Simulation summary

crystal	symmetry	case	theory	remark	VBM depth below vacuum [eV]
monoclinic PbBiVO5(11-1) surface	C2/m, monoclinic	Pb-terminated, with O beneath, from the bulk band edges	HSE06 hybrid DFT	-	5.62
rhombohedral LuCuO2(11-20) surface	R-3m, rhombohedral	LuCuO2-terminated, with LuCuO2 beneath, from the bulk band edges	HSE06 hybrid DFT	-	4.88
orthorhombic ordered BaHf0.75Ti0.25O3(100) surface	Amm2, orthorhombic	TiO2-terminated, with BaO beneath, from the bulk band edges	r2SCAN meta-GGA	-	6.48
orthorhombic NaAuO2(110) surface	Cmcm, orthorhombic	Na-terminated, with 2 O beneath, from the bulk band edges	r2SCAN meta-GGA	-	4.86
monoclinic Co(VO)2(PO4)2(10-1) surface	P21/c, monoclinic	V-terminated, with 2 O beneath, from the bulk band edges	r²SCAN+U	-	5.99
monoclinic Zn(N3)2(010) surface	P21/c, monoclinic	N-terminated, with N beneath, from the bulk band edges	r²SCAN+rVV10	-	7.35
orthorhombic CsTbSiS4(011) surface	P212121, orthorhombic	terminated by S (out of 3 S), with a half layer of Tb, S, Si, 2 S (out of 3 S) and Cs beneath, from the bulk band edges	HSE06 hybrid DFT	4f levels left out	6.44
monoclinic Ca3Ga2N4(110) surface	C2/c, monoclinic	Ca-terminated, with N beneath, from the bulk band edges	HSE06 hybrid DFT	-	3.22
orthorhombic Ba5ZrN4F2(100) surface	Amm2, orthorhombic	Ba2N-terminated, with ZrN2 beneath, from the bulk band edges	HSE06 hybrid DFT	The ionisation energy lies outside the usual range, so it may be wrong	2.03
cubic TiV2O4(311) surface	Fd-3m, cubic	V-terminated, with 4 O beneath, from the bulk band edges	HSE06 hybrid DFT	-	3.96
orthorhombic ordered Mg0.5Cd0.5Te(001) surface	Amm2, orthorhombic	terminated by a half layer of Mg, with Te beneath, from the bulk band edges	r²SCAN+rVV10	-	6.17
monoclinic NaMoSbO5(110) surface	P21/c, monoclinic	O-terminated, with O, O, Mo and MoSbO beneath, from the bulk band edges	r2SCAN meta-GGA	-	7.90
hexagonal ScInS2(0001) surface	P63/mmc, hexagonal	terminated by a half layer of In, with S beneath, from the bulk band edges	r2SCAN meta-GGA	-	4.21
MnSn4Te5	I4	(110) surface, ending in Sn over Te, from the bulk band edges	HSE06 hybrid DFT	-	4.27
monoclinic NaUP3O11(010) surface	P21/c, monoclinic	terminated by Na (out of NaO), with O (out of NaO), 2 O, O, O, P, PO, O, U, PO, 2 O, O, O, 2 O, PO, U, O, PO, P, O, O, 2 O, NaO, NaO and 2 O beneath, from the bulk band edges	HSE06 hybrid DFT	-	7.93
monoclinic La2CrO6(20-1) surface	C2/c, monoclinic	terminated by 2 O, with O beneath, from the bulk band edges	HSE06 hybrid DFT	-	7.30
C6H8ClCuN2	C2/c	(100) surface, ending in 2 H over H, from the bulk band edges	HSE06 hybrid DFT	-	4.56
tetragonal ordered Ge0.5Si0.5S2(110) surface	I-4, tetragonal	S-terminated, with SiS2 beneath, from the bulk band edges	r2SCAN meta-GGA	-	7.08
tetragonal ordered Hg0.25Cd0.75Te(110) surface	I-42m, tetragonal	Cd2Te2-terminated, with HgCdTe2 beneath, from the bulk band edges	HSE06 hybrid DFT	-	5.57
triclinic Cu2Mg(PO4)2(100) surface	P1, triclinic	terminated by a half layer of Cu, with O, O and Cu beneath, from the bulk band edges	HSE06 hybrid DFT	-	7.89
MgZnS2	Pna21	(010) surface, ending in MgZnS2 over MgZnS2, pattern: 1 of 2 that end so, from the bulk band edges	r2SCAN meta-GGA	-	6.58
tetragonal CuCr2O4(101) surface	I41/amd, tetragonal	terminated by a half layer of Cr, with Cu beneath, from the bulk band edges	r2SCAN meta-GGA	-	4.07
AgCoF6	P-1	(010) surface, ending in F over F and F, from the bulk band edges	r²SCAN+U+rVV10	-	9.19
rhombohedral Sc7Cl12(10-10) surface	R3, rhombohedral	Cl-terminated, with Cl, Cl, Sc (out of ScCl), Cl, Sc, Cl, ScCl and Sc beneath, from the bulk band edges	HSE06 hybrid DFT	-	4.61